DFT results

zinc-blende gallium arsenide, Sc incorporated on the Ga sublattice, charge 0, atom: As with 3 Ga at 2.44 Å and 1 Sc at 2.60 Å, 2.6 Å from the defect | r²SCAN ΔSCF (remark: such values missed their lab check; one k-point can split like atoms by about 0.3 eV) | As 3d core-level shift relative to the perfect crystal -0.33 eV | As 3d BE shift due to initial-state effects, relative to the perfect lattice -0.41 eV | final-state contribution to the As 3d core-level shift relative to the perfect crystal 0.08 eV
Al2O3 on In0.5Ga0.5As(110), As atom (bonded to 1 Si at 2.42 Å, 1 Ga at 2.48 Å and 1 In at 2.67 Å; bonded to the added Si; 0.5 Å into the In0.5Ga0.5As from the interface) at a Ga dangling bond (backed by three As) with Si in place of the Ga (charge +1; spin moment 1 μB; 1.0 Å into the In0.5Ga0.5As from the interface) in a stack | PBEsol ΔSCF on HSE06 geometries (remark: atoms' shifts narrowly missed their lab check; one small model of the interface; the alloy is an ordered stand-in; the mean of any spin-split line) | change in the same atom's As 3d binding energy on introducing the defect 0.50 eV